{"compound": "rhombohedral CaHf2C2N6", "space_group": "R-3m", "method": "G0W0 from r²SCAN", "computed band gap by G0W0 [eV]": 3.88}
{"compound": "rhombohedral GaKBr4", "space_group": "R3c", "method": "G0W0 from r²SCAN", "computed band gap by G0W0 [eV]": 6.47}
{"compound": "hexagonal Sc2LiRbO4", "space_group": "P6_3/mmc", "method": "G0W0 from r²SCAN", "computed band gap by G0W0 [eV]": 6.13}
{"compound": "monoclinic VInO4", "space_group": "C2/m", "method": "G0W0 from r²SCAN", "computed band gap by G0W0 [eV]": 5.25}
{"compound": "cubic Al12SrSb6Se10", "space_group": "I-43m", "method": "G0W0 from r²SCAN", "computed band gap by G0W0 [eV]": 2.74}
{"compound": "trigonal Mo2AlCsO8", "space_group": "P-3m1", "method": "G0W0 from r²SCAN", "computed band gap by G0W0 [eV]": 6.83}
{"compound": "Ra2CdO3", "space_group": "Cmc21", "method": "G0W0 from r²SCAN", "computed band gap by G0W0 [eV]": 2.56}
{"compound": "SrBe2N2", "space_group": "I4/mcm", "method": "G0W0 from r²SCAN", "computed band gap by G0W0 [eV]": 3.57}
{"compound": "rhombohedral HgLu2Se2S2", "space_group": "R-3m", "method": "G0W0 from r²SCAN", "computed band gap by G0W0 [eV]": 2.58}
{"compound": "LiGeSeS", "space_group": "P1", "system": "against: water", "method": "G0W0 from r²SCAN", "computed band gap by G0W0 [eV]": 2.82}
{"compound": "monoclinic Li2N2H6Te", "space_group": "C2/m", "system": "atoms: as cut", "method": "G0W0 from r²SCAN", "computed band gap by G0W0 [eV]": 4.30}